Simulation summary

Ti$_{3}$MoSi$_{4}$ (titanium molybdenum silicide) [Cmc2$_{1}$] by HSE06 → D(E) averaged from about 0.4 eV below to about 0.4 eV above E$_{F}$ 0.446 states/eV per atom